First-principles data

Formula & Symmetry & System & Functional & Remark & Result \\
\hline
Y2NiGa & P2_1/m & - & DFT (r2SCAN) & - & volume 22.1 Å³/atom \\
Bi3SbTe6 & R-3m & - & r2SCAN+rVV10 & - & density 7.29 g/cc; E_compound − E_competing phases -2 meV per atom; crystal binding energy relative to isolated atoms 2.78 eV/atom \\
CuTi2O5 & C2/c & - & hybrid DFT (HSE06) & - & volume 10.6 Å³/atom \\
FeB-type YNi & - & - & DFT (r2SCAN) & −3.66 eV and −2.50 eV on other faces & r2SCAN-calculated oxygen adsorption energy ΔE_O -2.589 eV \\
RbMn4O8 & C2/m & - & DFT (r2SCAN) & - & density 5.10 g/cc; E_compound − E_competing phases 9 meV per atom; crystal binding energy relative to isolated atoms 4.87 eV/atom; Fermi-level density of states 0.24 per eV per atom \\
Ti3Ge(110) surface & I-4 & - & r2SCAN+rVV10 & - & specific surface energy 2.00 J/m² \\
YZr3N4 & Pm-3m & (100) surface & r2SCAN+rVV10 & - & specific surface energy 1.63 J/m² \\
tin sesquioxide (Sn2O3) & R-3 & - & r2SCAN+rVV10 & - & shear modulus G 24 GPa; tensile modulus 59 GPa \\